Calculated properties

Within r2SCAN meta-GGA, Nb5Cr4Fe [P4/mmm] is found to have a N(E) within ~0.2 eV of E$_F$ of 0.825 states/eV per atom, an electron spin polarization in an energy window around E$_F$ of -40.95 % and a largest on-site spin moment of 1.700 μ_B.

Within r2SCAN meta-GGA, a (001) film of La3RhSe2 (about 9 Å thick (on the ordered crystal's own axes), with S for the outermost Se) is found to have a N(E) within ~0.2 eV of E$_F$ of 0.681 states/eV per atom.

A (110) slab of Ag8 Mg1 Sn2 [C2/m] (7.9 Å slab) was studied in r2SCAN meta-GGA, where its N(E) within ~0.2 eV of E$_F$ equals 0.404 states/eV per atom.

As2 Ba1 Mg1 Sn1 [Cmc2$_1$] was studied in HSE06 hybrid DFT, where its N(E) within ~0.2 eV of E$_F$ equals 0.067 states/eV per atom.

The (110) surface of Ta2AuAl [P4/mmm] (8.1 Å film) was studied in r2SCAN+rVV10, where its N(E) within ~0.2 eV of E$_F$ equals 0.484 states/eV per atom.

Within DFT (PBEsol), a (101) slab of Ag1 Ti1 Zr1 [P4/nmm] (9.7 Å slab) is found to have a N(E) within ~0.2 eV of E$_F$ of 1.293 states/eV per atom.

Within optB88-vdW, the (110) surface of Zr2AuB2 [Cmmm] (9.1 Å film) is found to have a N(E) within ~0.2 eV of E$_F$ of 0.636 states/eV per atom.

A (001) slab of Al4 Ge2 Rh1 Y2 [I4/mmm] (9.8 Å slab) was studied in DFT (PBEsol), where its N(E) within ~0.2 eV of E$_F$ equals 0.614 states/eV per atom.

A (001) slab of Al2 As2 Ga1 P1 [Immm] (17.0 Å slab) was studied in v2-sregTM, where its N(E) within ~0.2 eV of E$_F$ equals 0.353 states/eV per atom.

Within r2SCAN+SOC, a (100) slab of Hf1 Mo1 Zr1 [I4mm] (8.4 Å slab) is found to have a N(E) within ~0.2 eV of E$_F$ of 1.230 states/eV per atom.

Within HSE06 hybrid DFT, Au2 N1 Sr4 [I4/mmm] is found to have a N(E) within ~0.2 eV of E$_F$ of 0.379 states/eV per atom.

Within DFT (PBEsol), a film, in (100) orientation, of Cu1 Rh2 W1 (~8 Å thick ({110} of the parent tetragonal lattice), outermost Cu replaced by Ni) is found to have a N(E) within ~0.2 eV of E$_F$ of 1.105 states/eV per atom.

The (11-20) surface of Hf2CSb [R-3m] (10.1 Å film) was studied in HSE06 hybrid DFT, where its N(E) within ~0.2 eV of E$_F$ equals 0.404 states/eV per atom.

Within r2SCAN meta-GGA, a (110) slab of Fe4 Hf5 Nb1 [P4/mmm] (8.8 Å slab) is found to have a N(E) within ~0.2 eV of E$_F$ of 0.867 states/eV per atom.

A freestanding sheet of Nb1 Se1 Te1 [R3m] (3-layer stack) was studied in MS-B86bl, where its N(E) within ~0.2 eV of E$_F$ equals 0.963 states/eV per atom.

Nb8Ru [I4/mmm] was studied in WC, where its N(E) within ~0.2 eV of E$_F$ equals 0.915 states/eV per atom.

Within HSE06 hybrid DFT, YRhPO [P4/nmm] is found to have a N(E) within ~0.2 eV of E$_F$ of 0.303 states/eV per atom.

Within HSE06 hybrid DFT, a (10$\bar{1}$0) slab of Cu3 Ni6 Sb1 Sn2 [P$\bar{3}$m1] (7.2 Å slab) (remark: doubtful) is found to have a N(E) within ~0.2 eV of E$_F$ of 0.451 states/eV per atom.

The (100) surface of BaAu2InSn [I-4m2] (6.9 Å film) was studied in DFT (PBEsol) (remark: doubtful), where its N(E) within ~0.2 eV of E$_F$ equals 0.645 states/eV per atom.

A (11$\bar{2}$0) slab of Co2 Cu3 Ni1 [P3m1] (3.7 Å slab) was studied in r2SCAN meta-GGA, where its N(E) within ~0.2 eV of E$_F$ equals 0.621 states/eV per atom, its electron spin polarization in an energy window around E$_F$ equals -61.49 % and its largest on-site spin moment equals 2.148 μ_B.

Within r2SCAN meta-GGA, the (110) surface of Hf2VZn [P4/mmm] (11.6 Å film) is found to have a N(E) within ~0.2 eV of E$_F$ of 1.352 states/eV per atom.

A film, in (001) orientation, of Ag6 Au5 Ga1 (~12 Å thick ({110} of the parent tetragonal lattice), outermost Ag replaced by In) was studied in HSE06 hybrid DFT (remark: doubtful), where its N(E) within ~0.2 eV of E$_F$ equals 0.314 states/eV per atom.

Ir2 Si2 Sr1 [P4/nmm] was studied in DFT (PBEsol), where its N(E) within ~0.2 eV of E$_F$ equals 0.458 states/eV per atom, its polycrystalline shear modulus in the Voigt-Reuss-Hill approximation equals 59.40 GPa, its modulus of elasticity (Hill average) equals 157.7 GPa, its C$_{11}$ equals 227.5 GPa, its C$_{12}$ equals 131.7 GPa and its C$_{13}$ equals 114.7 GPa.

Within r2SCAN+rVV10, a (010) slab of Ge1 Si2 Ti2 V1 [Cmmm] (6.4 Å slab) (remark: doubtful) is found to have a N(E) within ~0.2 eV of E$_F$ of 0.607 states/eV per atom, an electron spin polarization in an energy window around E$_F$ of -6.55 % and a largest on-site spin moment of 1.319 μ_B.

The (10-10) surface of Sc2Ni3Si [P63/mmc] (12.8 Å film) was studied in r2SCAN+rVV10, where its N(E) within ~0.2 eV of E$_F$ equals 0.691 states/eV per atom.

A (311) slab of Ra2 Si1 [Fm$\bar{3}$m] (9.7 Å slab) was studied in HLE17, where its N(E) within ~0.2 eV of E$_F$ equals 0.898 states/eV per atom.

Within HSE06 hybrid DFT, the (11-20) surface of MgZnIn [P-6m2] (6.9 Å film) (remark: doubtful) is found to have a N(E) within ~0.2 eV of E$_F$ of 0.401 states/eV per atom.

Within DFT (PBEsol), a (010) slab of Mo6 Ti1 [Fmmm] (11.1 Å slab) is found to have a N(E) within ~0.2 eV of E$_F$ of 0.866 states/eV per atom.

Within v2-sregTM, a (100) slab of Bi3 Pd2 Sr2 [C2/m] (15.9 Å slab) is found to have a N(E) within ~0.2 eV of E$_F$ of 0.364 states/eV per atom.

Br5 Cl1 La4 [C2/m] was studied in WC, where its N(E) within ~0.2 eV of E$_F$ equals 0.460 states/eV per atom.

Ge1 Ni1 Pd5 Si2 [Amm2] was studied in HSE06 hybrid DFT, where its N(E) within ~0.2 eV of E$_F$ equals 0.166 states/eV per atom.

A freestanding sheet of Nb1 S4 Te2 W2 [Cm] (2-layer stack) was studied in r2SCAN meta-GGA, where its N(E) within ~0.2 eV of E$_F$ equals 0.355 states/eV per atom.